DFT results

| formula | symmetry | system | theory | remark | density of states N(E) averaged over approximately EF ± 0.4 eV [states/eV per atom] |
|---|---|---|---|---|---|
| MgPd6Zn5 | Cmmm | - | WC | - | 0.258 |
| Cs2TcBr4I2 | I4/mmm | neutral I vacancy, 36-atom cell | HSEsol | doubtful: the run may have ended in a false, metastable or unconverged electronic or spin state | 0.473 |